Simulation summary

crystal  method  remark  result
single cobalt atom on the (0001) face of titanium  transition-state theory on r2SCAN+rVV10 with PBEsol's prefactor  this method missed its lab check on barriers; functionals disagree on its spin  adatom hop rate per path along the easy diffusion direction at 25 °C 2.2e+10 s⁻¹; adatom hop rate per path along the easy diffusion direction at 100 °C 5.9e+10 s⁻¹
a single Cu adatom on Ru(0001) with Al in a quarter of its top layer  transition-state theory on PBEsol  not checked against measurements; the added element's arrangement is assumed  adatom hop rate per path along the easy diffusion direction at 25 °C 5.8e+06 s⁻¹; adatom hop rate per path along the easy diffusion direction at 100 °C 7.4e+07 s⁻¹; adatom hop rate per path along the easy diffusion direction at 250 °C 1.3e+09 s⁻¹; adatom hop rate per path along the easy diffusion direction at 400 °C 6.7e+09 s⁻¹
a single Cu adatom on Cu(111) with a quarter monolayer of I  transition-state theory on r2SCAN+rVV10  not checked against measurements; the added element's arrangement is assumed  adatom hop rate per path along the easy diffusion direction at 25 °C 1.1e+10 s⁻¹; adatom hop rate per path along the easy diffusion direction at 100 °C 3.1e+10 s⁻¹; adatom hop rate per path along the easy diffusion direction at 250 °C 1.1e+11 s⁻¹
isolated Co_ad on Ta(110) (biaxial tension, ε = 3%)  transition-state theory on RPBE with r2SCAN+rVV10's prefactor  not checked against measurements; functionals disagree on its spin  adatom hop rate per path along the easy diffusion direction at 25 °C 2000 s⁻¹; adatom hop rate per path along the easy diffusion direction at 100 °C 140000 s⁻¹; adatom hop rate per path along the easy diffusion direction at 250 °C 1.8e+07 s⁻¹; adatom hop rate per path along the easy diffusion direction at 400 °C 2.6e+08 s⁻¹
single hydrogen atom on the (111) face of nickel  transition-state theory on RPBE  the same calculation in r2SCAN+rVV10 missed its lab check on barriers  adatom hop rate per path along the easy diffusion direction at 25 °C 7.3e+10 s⁻¹; adatom hop rate per path along the easy diffusion direction at 100 °C 2.1e+11 s⁻¹; adatom hop rate per path along the easy diffusion direction at 250 °C 7.4e+11 s⁻¹
one rhodium atom adsorbed on the bare (0001) face of β-phase Si3N4  transition-state theory on rev-vdW-DF2 with r2SCAN+rVV10's prefactor  the same calculation in r2SCAN+rVV10 missed its lab check on barriers; the surface is metastable, as it has a lower form  adatom hop rate per path along the easy diffusion direction at 25 °C 1.2e-24 s⁻¹; adatom hop rate per path along the easy diffusion direction at 100 °C 2.9e-17 s⁻¹; adatom hop rate per path along the easy diffusion direction at 250 °C 7.4e-09 s⁻¹; adatom hop rate per path along the easy diffusion direction at 400 °C 0.00034 s⁻¹
single nitrogen atom on the (0001) face of cobalt  transition-state theory on RPBE  the same calculation in r2SCAN+rVV10 missed its lab check on barriers  adatom hop rate per path along the easy diffusion direction at 25 °C 380000 s⁻¹; adatom hop rate per path along the easy diffusion direction at 100 °C 1.2e+07 s⁻¹; adatom hop rate per path along the easy diffusion direction at 250 °C 5.9e+08 s⁻¹; adatom hop rate per path along the easy diffusion direction at 400 °C 5.2e+09 s⁻¹
single Ru adatom on Mo(110) with 0.25 ML Ge substituted into the top layer  transition-state theory on RPBE with r2SCAN+rVV10's prefactor  not checked against measurements; the added element's arrangement is assumed  adatom hop rate per path along the easy diffusion direction at 25 °C 11 s⁻¹; adatom hop rate per path along the easy diffusion direction at 100 °C 1900 s⁻¹; adatom hop rate per path along the easy diffusion direction at 250 °C 680000 s⁻¹; adatom hop rate per path along the easy diffusion direction at 400 °C 1.8e+07 s⁻¹
single carbon adatom on the clean (001) face of tetragonal W2N isostructural with β-Mo2N  transition-state theory on r2SCAN+rVV10 with rev-vdW-DF2's prefactor  this method missed its lab check on barriers; the adatom is metastable, as it's lower once it enters or rearranges the surface; the slab's magnetism may be an artefact; the surface is metastable, as it has a lower form  adatom hop rate per path along the easy diffusion direction at 25 °C 1.4e-08 s⁻¹; adatom hop rate per path along the easy diffusion direction at 100 °C 0.00021 s⁻¹; adatom hop rate per path along the easy diffusion direction at 250 °C 12 s⁻¹; adatom hop rate per path along the easy diffusion direction at 400 °C 5100 s⁻¹
single Mo adatom on W(110) with 0.25 ML Ru substituted into the top layer  transition-state theory on RPBE with r2SCAN+rVV10's prefactor  not checked against measurements; the added element's arrangement is assumed  adatom hop rate per path along the easy diffusion direction at 25 °C 0.00017 s⁻¹; adatom hop rate per path along the easy diffusion direction at 100 °C 0.30 s⁻¹; adatom hop rate per path along the easy diffusion direction at 250 °C 1500 s⁻¹; adatom hop rate per path along the easy diffusion direction at 400 °C 170000 s⁻¹
single fluorine atom on the (111) face of silver  transition-state theory on PBEsol with r2SCAN+rVV10's prefactor  the same calculation in r2SCAN+rVV10 missed its lab check on barriers  adatom hop rate per path along the easy diffusion direction at 25 °C 4.1e+10 s⁻¹; adatom hop rate per path along the easy diffusion direction at 100 °C 1e+11 s⁻¹
isolated Co adatom on H-terminated Si(100)-(2×1) (one H per dimer atom)  transition-state theory on r2SCAN+rVV10  this method missed its lab check on barriers; a lower route may have been missed; it lies within the top layers, so is no ordinary adatom  adatom hop rate per path along the easy diffusion direction at 25 °C 8.9e-17 s⁻¹; adatom hop rate per path along the easy diffusion direction at 100 °C 6.6e-11 s⁻¹; adatom hop rate per path along the easy diffusion direction at 250 °C 0.00033 s⁻¹; adatom hop rate per path along the easy diffusion direction at 400 °C 1.7 s⁻¹
single gold atom on the (111) face of palladium  transition-state theory on PBEsol  the same calculation in r2SCAN+rVV10 missed its lab check on barriers; only a scale, as the barrier is under 3 kT  adatom hop rate per path along the easy diffusion direction at 400 °C 1.2e+11 s⁻¹
isolated Cr adatom on the clean, Ti-terminated TiN(111) surface  transition-state theory on RPBE with rev-vdW-DF2's prefactor  the same calculation in r2SCAN+rVV10 missed its lab check on barriers; the program warned about an electronic state; the slab's magnetism may be an artefact; only a scale, as the barrier is under 3 kT  adatom hop rate per path along the easy diffusion direction at 250 °C 2.2e+11 s⁻¹; adatom hop rate per path along the easy diffusion direction at 400 °C 3.6e+11 s⁻¹
single Cu adatom on one pseudomorphic layer of Ru grown on Rh(111)  transition-state theory on RPBE with PBEsol's prefactor  not checked against measurements; the added element's arrangement is assumed  adatom hop rate per path along the easy diffusion direction at 25 °C 4.5e+10 s⁻¹; adatom hop rate per path along the easy diffusion direction at 100 °C 9.7e+10 s⁻¹
Pb monomer on monolayer MoS2  transition-state theory on HSE06//r2SCAN+rVV10  the same calculation in r2SCAN+rVV10 missed its lab check on barriers; the prefactor is assumed, and may be tenfold off; only a scale, as the barrier is under 3 kT  adatom hop rate per path along the easy diffusion direction at 400 °C 1.1e+12 s⁻¹